W2AlSi3 (P4mm) was studied in r²SCAN, from the optical spectrum, where its plasma frequency ωp of the free electrons equals 3.56 eV.

Within r²SCAN, from the optical spectrum, κ-phase Hf9W4Co is found to have a plasma frequency ωp of the free electrons of 1.93 eV.

Within r²SCAN+rVV10, from the optical spectrum, Sc3GeS2 (Immm) is found to have a plasma frequency ωp of the free electrons of 4.18 eV.

Within r²SCAN, from the optical spectrum, DyTh3Pd12 (P-3m1) is found to have a plasma frequency ωp of the free electrons of 3.16 eV.